Compound  Case  Functional  Remark  Result
single Al dopant replacing a host atom 1.8 Å under the Cu(100) surface  -  rev-vdW-DF2  this method missed its lab check on pure metals  substitution energy (Al taken from solid Al, Cu returned to solid Cu) -0.65 eV; segregation energy (from the like site 5.4 Å deep, negative if this site is favored) 0.07 eV
single Cl dopant replacing a host atom 4.4 Å under the Mo(110) surface  -  RPBE on rescaled rev-vdW-DF2 geometries  the same calculation in rev-vdW-DF2 missed its lab check on pure metals  substitution energy (Cl taken from gaseous HCl minus ½ H2, Mo returned to solid Mo) 4.24 eV
single W dopant replacing a host atom 4.0 Å under the Rh(110) surface  -  r²SCAN+rVV10 on rescaled rev-vdW-DF2 geometries  the same calculation in rev-vdW-DF2 missed its lab check on pure metals  substitution energy (W taken from solid W, Rh returned to solid Rh) -1.19 eV; segregation energy (from the like site 5.2 Å deep, negative if this site is favored) -0.11 eV
Ir on Ni's site in amorphous Ni50Ta50  mean over sites  r2SCAN meta-GGA  not checked against measurements; a learned potential made the glass; only 2 sites gave a value  substitution energy (against bulk Ir and bulk Ni) -0.63 eV
F substituting for one Si atom in the top layer of Si/Ti-terminated Ti5Si3(0001)  F relaxes off the site  rev-vdW-DF2  this method missed its lab check on pure metals; metastable, as the impurity lies over 1 eV lower away from the site  substitution energy (F taken from gaseous HF minus ½ H2, Si returned to solid Si) 0.10 eV
single Ni dopant replacing a host atom 2.3 Å under the Pd(111) surface  -  RPBE on rescaled rev-vdW-DF2 geometries  the same calculation in rev-vdW-DF2 missed its lab check on pure metals; magnetic, but relaxed without spin  substitution energy (Ni taken from ferromagnetic solid Ni, Pd returned to solid Pd) 0.10 eV
N_Ti in γ-TiAl(110) (Al termination, site depth 4.2 Å)  indices of the four-atom cell, N relaxes off the site  rev-vdW-DF2  this method missed its lab check on pure metals  substitution energy (N taken from gaseous NH3 minus 3/2 H2, Ti returned to solid Ti) 0.35 eV
Zn in place of one Ni atom 5.0 Å below the Ni/Si-terminated NiSi(010) surface  axes b < a < c  rev-vdW-DF2  this method missed its lab check on pure metals  substitution energy (Zn taken from solid Zn, Ni returned to ferromagnetic solid Ni) 2.07 eV
Sb_Si in Mo3Si(110) (Si termination, depth 3.2 Å)  -  r²SCAN+rVV10 on rescaled rev-vdW-DF2 geometries  the same calculation in rev-vdW-DF2 missed its lab check on pure metals  substitution energy (Sb taken from gaseous SbH3 minus 3/2 H2, Si returned to solid Si) 0.48 eV
Br_Ta defect 4.0 Å beneath the Al-terminated (110) surface of Al3Ta  Br relaxes off the site  BEEF-vdW on rescaled rev-vdW-DF2 geometries  the same calculation in rev-vdW-DF2 missed its lab check on pure metals  substitution energy (Br taken from gaseous HBr minus ½ H2, Ta returned to solid Ta) 3.60 eV
substitutional I at the Al site 4.2 Å below the Al/Ni-terminated NiAl(110) surface  -  r²SCAN+rVV10 on rescaled rev-vdW-DF2 geometries  the same calculation in rev-vdW-DF2 missed its lab check on pure metals  substitution energy (I taken from gaseous HI minus ½ H2, Al returned to solid Al) 5.17 eV
single Co dopant replacing a host atom 1.8 Å under the Ir(100) surface  -  BEEF-vdW on rescaled rev-vdW-DF2 geometries  the same calculation in rev-vdW-DF2 missed its lab check on pure metals; the real surface reconstructs, unlike this one; its moment differs between functionals, so its structure may too  substitution energy (Co taken from ferromagnetic solid Co, Ir returned to solid Ir) 0.09 eV; segregation energy (from the like site 3.8 Å deep, negative if this site is favored) -0.09 eV
Ge-substituted C54-TiSi2(111) (Si-terminated, one Si → Ge, site depth 3.1 Å)  axes a < b < c  r²SCAN+rVV10 on rescaled rev-vdW-DF2 geometries  the same calculation in rev-vdW-DF2 missed its lab check on pure metals; the clean surface is partly reconstructed  substitution energy (Ge taken from solid Ge, Si returned to solid Si) 0.28 eV; segregation energy (from the like site 4.4 Å deep, negative if this site is favored) 0.00 eV
Cu in place of one Si atom 2.1 Å below the Sc-terminated ScSi(010) surface  axes c < a < b  r²SCAN+rVV10 on rescaled rev-vdW-DF2 geometries  the same calculation in rev-vdW-DF2 missed its lab check on pure metals; run without spin, though it may be magnetic  substitution energy (Cu taken from solid Cu, Si returned to solid Si) 1.06 eV
one Al atom replacing one Si atom 0.5 Å under the Si-terminated (112) face of MoSi2 in its tetragonal form  -  RPBE on rescaled rev-vdW-DF2 geometries  the same calculation in rev-vdW-DF2 missed its lab check on pure metals  substitution energy (Al taken from solid Al, Si returned to solid Si) 0.01 eV; segregation energy (from the like site 4.4 Å deep, negative if this site is favored) -0.17 eV
CoAl(110) slab with one Si atom substituted at the Co site 4.1 Å below its Al/Co-terminated surface  -  RPBE on rescaled rev-vdW-DF2 geometries  the same calculation in rev-vdW-DF2 missed its lab check on pure metals  substitution energy (Si taken from solid Si, Co returned to ferromagnetic solid Co) 2.07 eV
RhAl(110) slab with one Mg atom substituted at the Rh site 0.2 Å below its Al/Rh-terminated surface  Mg relaxes off the site  r²SCAN+rVV10 on rescaled rev-vdW-DF2 geometries  the same calculation in rev-vdW-DF2 missed its lab check on pure metals  substitution energy (Mg taken from solid Mg, Rh returned to solid Rh) 0.97 eV; segregation energy (from the like site 4.3 Å deep, negative if this site is favored) -1.93 eV
Rh on Ti's site in amorphous Ti42Si8N50  mean over sites  PBEsol on r²SCAN geometries  not checked against measurements; a learned potential made the glass  substitution energy (against bulk Rh and bulk Ti) 2.67 eV
Pd on Ru's site in amorphous Ru50Ta50  mean over sites  PBEsol on r²SCAN geometries  not checked against measurements; a learned potential made the glass; only 2 sites gave a value  substitution energy (against bulk Pd and bulk Ru) -0.13 eV
Hf substituted at the W position in non-crystalline W2N  mean over sites  PBEsol on r²SCAN geometries  not checked against measurements; a learned potential made the glass  substitution energy (against bulk Hf and bulk W) -0.70 eV
Au on Ti's site in amorphous TiN  mean over sites  r2SCAN meta-GGA  not checked against measurements; a learned potential made the glass  substitution energy (against bulk Au and bulk Ti) 4.19 eV
Cl in place of one Zr atom 1.1 Å below the Si-terminated ZrSi2(021) surface  axes c < a < b, Cl relaxes off the site  BEEF-vdW on rescaled rev-vdW-DF2 geometries  the same calculation in rev-vdW-DF2 missed its lab check on pure metals; metastable, as the impurity lies over 1 eV lower away from the site  substitution energy (Cl taken from gaseous HCl minus ½ H2, Zr returned to solid Zr) 5.85 eV; segregation energy (from the like site 4.6 Å deep, negative if this site is favored) 0.24 eV
N_Co in FM Co(0001) (site depth 4.0 Å)  N relaxes off the site  BEEF-vdW on rescaled rev-vdW-DF2 geometries  the same calculation in rev-vdW-DF2 missed its lab check on pure metals  substitution energy (N taken from gaseous NH3 minus 3/2 H2, Co returned to ferromagnetic solid Co) 3.01 eV
single Co dopant replacing a host atom 2.1 Å under the Ru(0001) surface  -  r²SCAN+rVV10 on rescaled rev-vdW-DF2 geometries  the same calculation in rev-vdW-DF2 missed its lab check on pure metals; its moment differs between functionals, so its structure may too  substitution energy (Co taken from ferromagnetic solid Co, Ru returned to solid Ru) 0.50 eV
Ru_Ir defect 3.5 Å beneath the Si-terminated (011) surface of IrSi  axes b < a < c  BEEF-vdW on rescaled rev-vdW-DF2 geometries  the same calculation in rev-vdW-DF2 missed its lab check on pure metals  substitution energy (Ru taken from solid Ru, Ir returned to solid Ir) 0.31 eV
Ru/Si-terminated RuSi(110) (CsCl structure) with one Si atom at a depth of 4.2 Å replaced by Cu  -  rev-vdW-DF2  this method missed its lab check on pure metals  substitution energy (Cu taken from solid Cu, Si returned to solid Si) 1.40 eV
Cu in place of one W atom 3.1 Å below the Si-terminated tetragonal WSi2(112) surface  -  BEEF-vdW on rescaled rev-vdW-DF2 geometries  the same calculation in rev-vdW-DF2 missed its lab check on pure metals  substitution energy (Cu taken from solid Cu, W returned to solid W) 1.97 eV; segregation energy (from the like site 5.1 Å deep, negative if this site is favored) -0.46 eV
Ge in place of one Nb atom 3.3 Å below the Si-terminated NbSi2(10-12) surface  -  BEEF-vdW on rescaled rev-vdW-DF2 geometries  the same calculation in rev-vdW-DF2 missed its lab check on pure metals; metastable, as a structure with a displaced host atom lies lower  substitution energy (Ge taken from solid Ge, Nb returned to solid Nb) 4.09 eV; segregation energy (from the like site 4.1 Å deep, negative if this site is favored) -0.39 eV
O_Rh in RhSi(011) (structure type MnP, Si termination, depth 3.3 Å)  axes b < a < c, O relaxes off the site  r²SCAN+rVV10 on rescaled rev-vdW-DF2 geometries  the same calculation in rev-vdW-DF2 missed its lab check on pure metals  substitution energy (O taken from gaseous H2O minus H2, Rh returned to solid Rh) 2.65 eV
As_Ni in FM Ni(111) (site depth 4.0 Å)  -  rev-vdW-DF2  this method missed its lab check on pure metals  substitution energy (As taken from gaseous AsH3 minus 3/2 H2, Ni returned to ferromagnetic solid Ni) -1.27 eV
B in place of one Nb atom in the top plane of the Nb(110) surface  B relaxes off the site  RPBE on rescaled rev-vdW-DF2 geometries  the same calculation in rev-vdW-DF2 missed its lab check on pure metals  substitution energy (B taken from gaseous BH3 minus 3/2 H2, Nb returned to solid Nb) -0.33 eV; segregation energy (from the like site 4.6 Å deep, negative if this site is favored) -0.82 eV
single F-for-Al substitution in the terminating Al plane of Al3Ti(110)  F relaxes off the site  RPBE on rescaled rev-vdW-DF2 geometries  the same calculation in rev-vdW-DF2 missed its lab check on pure metals  substitution energy (F taken from gaseous HF minus ½ H2, Al returned to solid Al) -0.31 eV; segregation energy (from the like site 5.4 Å deep, negative if this site is favored) -2.73 eV